DFT results

At the PET-OMat-S (machine-learned potential) level, Ni₇Pd (R-3m) shows an E_form of 0.05 eV atom⁻¹.